compound  symmetry  theory  calculated band gap by G0W0, before the exciton [eV]
MoScO₄F  P4/nmm  G0W0@r2SCAN, before the exciton  5.82
NbBaRbO₄  P2₁2₁2₁  G0W0@r2SCAN, before the exciton  6.68
ScGaAl2O6  Pna21  G0W0@r2SCAN, before the exciton  7.00
LiMgNbO4  P4122  G0W0@r2SCAN, before the exciton  6.30